First-principles data

According to r2SCAN ΔSCF on r2SCAN+rVV10 geometries, a surface Mo atom (bonded to 10 Mo, and to O and Mo of the adsorbate; level with the adsorbate-free surface's top heavy atom) beside reacted MoOCl4 (split into ClMoO (on Mo) and 3 × Cl (on Mo)) on bare Mo(110) (coverage 0.89 per nm²) (remark: its lab check passed, but had no case like this; other products may be lower) has a core-level Mo 3d5/2 binding energy (from the Fermi level, calibrated to one measured line) of 227.74 eV, a core-level Mo 3d5/2 binding-energy shift (relative to the substrate's own line) of -0.16 eV, an initial-state part of the Mo 3d5/2 shift (relative to the substrate's own line) of -0.21 eV and a final-state (screening) part of the Mo 3d5/2 shift (relative to the substrate's own line) of 0.05 eV.